DFT results

| Formula | Symmetry | System | Functional | Result |
|---|---|---|---|---|
| Ti3Ru3IrPt2Sn3 | Imm2 | uniaxial [100] strain of +2.25% | MACE-MPA-0 (machine-learned potential) | energy relative to the unstrained cell 3.539 meV/atom; uniaxial stress, positive in tension 3.153 GPa |
| Bi2Sb4SeTe8 | Cm | under biaxial strain of +3.6% in the (001) plane, other dimensions fixed | r²SCAN+D3(BJ) | energy relative to the unstrained cell 22.67 meV/atom; mean in-plane stress, positive in tension 2.842 GPa |
| TaMn2Ga | P4/mmm | +3.6% biaxial strain in the (001) plane, other dimensions held | PBEsol | energy relative to the unstrained cell 45.54 meV/atom; mean in-plane stress, positive in tension 14.48 GPa |
| Mg2Ge | Pnma | -0.8% biaxial strain in the (001) plane | CHGNet 0.3.0 (machine-learned potential) | energy relative to the unstrained cell 0.520 meV/atom; mean in-plane stress, positive in tension -0.511 GPa |
| Co4P4Se3S | R3 | +2% biaxial strain in the (11-20) plane | r2SCAN | energy relative to the unstrained cell 11.37 meV/atom; mean in-plane stress, positive in tension 6.309 GPa |
| Na4GaCl5 | C2/m | -2% biaxial strain in the (001) plane | SevenNet-l3i5 (machine-learned potential) | energy relative to the unstrained cell 2.749 meV/atom; mean in-plane stress, positive in tension -0.922 GPa |
| V2CoIrSi2 | P-4m2 | uniaxial [110] strain of -2% | r2SCAN | energy relative to the unstrained cell 4.039 meV/atom; uniaxial stress, positive in tension -4.508 GPa |
| Lu2AlNbO7 | Cm | under biaxial strain of +1.6% in the (001) plane, other dimensions fixed | r2SCAN | energy relative to the unstrained cell 6.230 meV/atom; mean in-plane stress, positive in tension 4.875 GPa |
| ordered Ge0.75Si0.25 | P21/m | ε_biax = +2% in the (001) plane | CHGNet 0.3.0 (machine-learned potential) | energy relative to the unstrained cell 1.816 meV/atom; mean in-plane stress, positive in tension 0.671 GPa |
| BiN2F5 | Immm | -1.5% biaxial strain in the (100) plane | rev-vdW-DF2 | energy relative to the unstrained cell 1.602 meV/atom; mean in-plane stress, positive in tension -0.298 GPa |
| Ag3AsO4 | R3c | +1% uniaxial strain along [11-20], other dimensions held | MACE-MPA-0 (machine-learned potential) | energy relative to the unstrained cell 0.313 meV/atom; uniaxial stress, positive in tension 0.639 GPa |
| Ga6NP5 | P3m1 | under biaxial strain of +1% in the (0001) plane, other dimensions fixed | PET-OMat-S (machine-learned potential) | energy relative to the unstrained cell 2.335 meV/atom; mean in-plane stress, positive in tension 1.882 GPa |
| Ti2NbCo4Ge4 | Immm | under biaxial strain of +1.5% in the (010) plane, other dimensions fixed | PET-OMAD-S (machine-learned potential) | energy relative to the unstrained cell 7.627 meV/atom; mean in-plane stress, positive in tension 5.878 GPa |
| CoNi4 | R-3m | uniaxial [0001] strain of +2.4% | EAM (force field) | energy relative to the unstrained cell 6.212 meV/atom; uniaxial stress, positive in tension 7.492 GPa |
| Co3Pt3Cu | Cm | shear strain of +2.25% between the [001] and [010] directions | EAM (force field) | energy relative to the unstrained cell 1.687 meV/atom; shear stress 1.915 GPa |
| Mg4IrPtAl2 | P-6m2 | ε_biax = -2% in the (0001) plane | SCAN+rVV10 | energy relative to the unstrained cell 11.57 meV/atom; mean in-plane stress, positive in tension -5.822 GPa |
| TiAu4 | I4/m | ε_biax = +2% in the (001) plane | PET-MAD-S 1.6 (machine-learned potential) | energy relative to the unstrained cell 3.691 meV/atom; mean in-plane stress, positive in tension 1.666 GPa |
| AlSe (aluminium monoselenide) | - | nanosheet, strained -2% along both in-plane axes | rev-vdW-DF2 | energy relative to the unstrained cell 7.535 meV/atom; mean in-plane stress, positive in tension -2.058 N/m |
| SrCu2O2 | I41/amd | ε_biax = -1% in the (001) plane | PET-OMat-S (machine-learned potential) | energy relative to the unstrained cell 0.839 meV/atom; mean in-plane stress, positive in tension -0.905 GPa |
| ThCuPO | P4/nmm | +2% biaxial strain in the (110) plane | MACE-MPA-0 (machine-learned potential) | energy relative to the unstrained cell 7.709 meV/atom; mean in-plane stress, positive in tension 3.925 GPa |
| V5Se4 | I4/m | ε_biax = +2.25% in the (001) plane | r2SCAN | energy relative to the unstrained cell 11.28 meV/atom; mean in-plane stress, positive in tension 5.106 GPa |
| NiPtAu2Ag4 | Pm | ε_biax = +3% in the (001) plane | EAM (force field) | energy relative to the unstrained cell 16.63 meV/atom; mean in-plane stress, positive in tension 5.058 GPa |
| TiSn3SSe7 | P3m1 | ε_biax = -0.75% in the (0001) plane | rVV10 | energy relative to the unstrained cell 1.014 meV/atom; mean in-plane stress, positive in tension -0.859 GPa |
| C14 TaCo2 | P63/mmc | +0.5% biaxial strain in the (0001) plane | PET-OMat-S (machine-learned potential) | energy relative to the unstrained cell 0.805 meV/atom; mean in-plane stress, positive in tension 2.013 GPa |